{"compound": "reconstructed, initially unterminated m-HfO2(001) with 2 Cl substituting for each O (0.9 per nm²)", "system": "recoil ejection of HfCl from the surface, T = 0 K, supercell area 1.06 nm², outward normal recoil of the whole HfCl species, with its Hf atom 1.77 Å deeper than the topmost atom and 4 Hf–O bonds to the surface", "method": "r2SCAN molecular dynamics", "remark": "not checked against measurements", "estimated outward kinetic energy E_k retained by HfClO2 after ejection by a recoil of 22.37 eV [eV]": 2.11, "estimated outward kinetic energy E_k retained by HfClO2 after ejection by a recoil of 26.56 eV [eV]": 5.74}